## PdTe5 (P2/m), (100) surface, 5.1 Å film
PBEsol results
IP: 4.95 eV

## NiCo$_{3}$Rh$_{2}$ (P3m1), (11$\bar{2}$0) surface plane, 3.9 Å thin film
HSE06 results
magnetization M: 1.61 μB/atom

## CuAl2-type NiTa$_{2}$
EAM (force field) results
Voigt–Reuss–Hill shear modulus: 50.54 GPa
Young's modulus (Voigt–Reuss–Hill average): 137.5 GPa
stiffness matrix element C11: 231.3 GPa
stiffness matrix element C12: 181.9 GPa
stiffness matrix element C13: 122.3 GPa
stiffness matrix element C33: 194.5 GPa

## AuNiSb (F-43m), Pt substituting for Au, 1 in 8
PBEsol+DMFT results
largest screened d-shell local moment in the paramagnetic phase: 0.093 Bohr magnetons
highest instantaneous on-site magnetic moment of the d electrons: 0.964 Bohr magnetons

## SrCu4Sn2 (I4/mcm), (101) surface, 11.2 Å film
r2SCAN results
⟨d$_{NN}$⟩: 2.604 Å
z$_{max}$ − z$_{min}$ of the slab's atomic positions: 10.12 Å
separation of the closest pair of atoms: 2.400 Å

## InGaPAs (Pmm2), (100) surface, 10.1 Å film
PBEsol results
electron affinity: 4.26 eV

## Al$_{2}$C (P$\bar{3}$m1), Cd substitutional on Al, 1 out of 18
HISS results
average DOS within approximately ±0.4 eV of the Fermi level: 0.134 states/eV per atom

## MoV$_{6}$, slab cut parallel to the (100) plane, parent-cubic {332} orientation, with a thickness of about 9 Å
HSE06 results
average DOS within approximately ±0.2 eV of the Fermi level: 0.793 states/eV per atom

## YAlSi2 (P-3m1)
vdW-DF2 results
remark: doubtful: it includes the strain energy of another functional's geometry
heat of formation: -0.32 eV per atom

## chalcopyrite silver indium telluride, Mo substitutional on Ag, Mo doping level: 10%
r2SCAN results
unit cell dimension a: 6.494 Å
unit cell dimension c: 12.97 Å

## Cd$_{12}$Gd$_{3}$La (P$\bar{6}$m2)
HSE06 results
average DOS within approximately ±0.4 eV of the Fermi level: 0.458 states/eV per atom
spin polarization near E$_{F}$: -6.99 %
highest spin magnetic moment among all atomic sites: 7.252 Bohr magnetons

## Cu$_{4}$ZrMg (F$\bar{4}$3m), neutral Mg-site vacancy, 24-site supercell
PBEsol results
average DOS within approximately ±0.4 eV of the Fermi level: 0.556 states/eV per atom